First-principles data

We ran r2SCAN on In3Ni2Mg2 in C2/m, No. 12 and found that its C44 is 47.2 GPa, its C55 is 35.0 GPa, its C66 is 21.8 GPa, its C15 is -3.9 GPa, its C25 is 3.0 GPa and its C35 is 21.5 GPa. When PSe in P21/c, No. 14 is calculated with r2SCAN+rVV10, the C11 is 18.5 GPa, the C12 is 7.5 GPa, the C13 is 6.1 GPa, the C22 is 68.5 GPa, the C23 is 5.5 GPa and the C33 is 19.5 GPa. When C16H15NO2 in P-1 is calculated with r2SCAN+rVV10, the C11 is 17.7 GPa, the C12 is 5.6 GPa, the C13 is 6.5 GPa, the C22 is 22.2 GPa, the C23 is 5.5 GPa and the C33 is 19.5 GPa. When Pt4TiZr2Sb4 in I-42m, No. 121 is calculated with r2SCAN, the C11 is 183 GPa, the C12 is 99.1 GPa, the C13 is 96.9 GPa, the C33 is 187 GPa, the C44 is 58.1 GPa and the C66 is 65.3 GPa. We ran r2SCAN on MgScSb in P4/nmm, No. 129 and found that its C11 is 93.0 GPa, its C12 is 16.6 GPa, its C13 is 43.4 GPa, its C33 is 132 GPa, its C44 is 27.9 GPa and its C66 is 28.7 GPa. We ran r2SCAN on CaZn2(OH)6·2H2O in P21/c and found that its C44 is 15.7 GPa, its C55 is 10.8 GPa, its C66 is 22.0 GPa, its C15 is 5.4 GPa, its C25 is 1.1 GPa and its C35 is 4.5 GPa. We ran r2SCAN on Mo7V2 in P-3m1, No. 164 and found that its C11 is 400 GPa, its C12 is 176 GPa, its C13 is 198 GPa, its C33 is 375 GPa, its C44 is 134 GPa and its C14 is -31.4 GPa. We ran r2SCAN on Al8Rh4Zr3 in Fm-3m, No. 225 and found that its C11 is 268 GPa, its C12 is 106 GPa and its C44 is 110 GPa. We ran r2SCAN+rVV10 on C14H20FNOS in P21 and found that its C11 is 19.5 GPa, its C12 is 7.5 GPa, its C13 is 6.6 GPa, its C22 is 16.6 GPa, its C23 is 6.8 GPa and its C33 is 21.1 GPa. When Zn2Ba in C2/c, No. 15 is calculated with r2SCAN, the C44 is 8.4 GPa, the C55 is 16.7 GPa, the C66 is 7.7 GPa, the C15 is 10.0 GPa, the C25 is 2.2 GPa and the C35 is -2.7 GPa. We ran r2SCAN on NbTi4N4 in I4/m, No. 87 and found that its C11 is 510 GPa, its C12 is 156 GPa, its C13 is 146 GPa, its C33 is 465 GPa, its C44 is 135 GPa and its C66 is 165 GPa. When MnY6Ge2S14 in P3, No. 143 is calculated with r2SCAN, the C15 is 1.3 GPa. When Au2CoY8 in C2/m, No. 12 is calculated with r2SCAN, the C44 is 32.2 GPa, the C55 is 16.9 GPa, the C66 is 32.9 GPa, the C15 is -1.0 GPa, the C25 is 0.2 GPa and the C35 is -6.9 GPa. When Mg5Sr in P6/mmm, No. 191 is calculated with r2SCAN, the C11 is 55.6 GPa, the C12 is 21.1 GPa, the C13 is 13.7 GPa, the C33 is 74.6 GPa and the C44 is 24.9 GPa. We ran r2SCAN on Al2Ir2MnCrTi2 in P-4m2, No. 115 and found that its C11 is 387 GPa, its C12 is 95.2 GPa, its C13 is 131 GPa, its C33 is 332 GPa, its C44 is 148 GPa and its C66 is 110 GPa. We ran r2SCAN on AuCrGeSe3 in Cmcm and found that its C44 is 24.2 GPa, its C55 is 29.4 GPa and its C66 is 37.1 GPa.